Calculated properties

Formula & Symmetry & Case & Functional & Remark & Result \\
\hline
GeAsSe & Pnna & - & r2SCAN+D4 & - & magnetic moment per atom 0.00 μB/atom \\
Tb2TiN2S2 & Cmce & - & r²SCAN & 4f levels left out & calculated band-gap energy 0.83 eV \\
Sr$_3$Pd$_2$As$_2$ & Immm & (001) slab & learned potential, on a structure that it relaxed and DFT didn't & - & hydrogen adsorption energy predicted by a machine-learning interatomic potential on a structure optimised by the potential rather than by DFT -0.45 eV; oxygen adsorption energy predicted by a machine-learning interatomic potential on a structure optimised by the potential rather than by DFT -0.56 eV; CO adsorption energy from a machine learning potential (structure relaxed with that potential, not DFT) -0.94 eV \\
YZrOs$_4$ & P$\bar{3}$m1 & - & PBE & - & volume 17.5 Å^3/atom \\
Y$_2$PdCu & Fm$\bar{3}$m & (331) slab & PBE & - & surface energy per unit area 1.10 J m⁻² \\
SrBi$_2$O$_6$ & P$\bar{3}$1m & - & G0W0 with the Bethe-Salpeter equation (from r2SCAN) & - & energy of the lowest-lying direct excitonic state at the G₀W₀+BSE level 2.87 eV; calculated electron–hole binding energy counted in the optical gap E$_{opt}$ 0.46 eV \\
ErLuCl6 & R-3 & - & HSE06 & 4f levels left out & calculated band-gap energy 6.07 eV \\
Cs$_2$SnBr$_2$Cl$_4$ & I4/mmm & - & r2SCAN+rVV10 & - & magnetic moment per atom 0.00 μB/atom \\
Ni4Ga5Sn & P3m1 & - & r²SCAN & - & compression modulus 137 GPa \\
Cs$_4$Bi$_5$Te$_{10}$ & R$\bar{3}$m & - & r²SCAN & the magnetic order is undecided & magnetic moment per atom 0.04 μB/atom \\
strained Rh/Co$_1$/Ni$_2$/Re$_1$/Ag$_2$ stack (ε = +1.5%) & - & - & PBEsol & - & elastic strain energy stored in the magnetic film and capping layer 2.25 J m⁻² \\
GaAs, doped with 10^19.3 cm⁻³ Zn, grown at 1000 °C with anion share 0.65 & - & - & VASP (PBEsol with hybrid band edges) & - & log₁₀ of the hole density in cm⁻³ 19.30; acceptor level measured from the valence-band edge 0.0223 eV; log10 dopant solubility [cm^-3] 20.52; supersaturation expressed as a chemical potential difference -0.575 eV \\
Ni$_2$Pa$_3$B$_2$N$_3$ & I4/mmm & - & r²SCAN & the magnetic order is undecided & largest local moment 0.35 μB; magnetization 0.06 T; absolute value of the spin polarization at E$_F$ 29 %; energetic preference for ferromagnetism over the lowest-lying alternative ordering 0.0 meV per magnetic atom \\
BaNbAsO$_5$ & Pnma & - & r²SCAN & - & formation enthalpy -2.57 eV per atom \\
CoSn$_2$TaS$_8$ & Pm & - & r2SCAN+rVV10 & - & magnetic moment per atom 0.00 μB/atom \\
Rb2SiCl6 & Fm-3m & - & r2SCAN+rVV10 & - & calculated band-gap energy 3.53 eV \\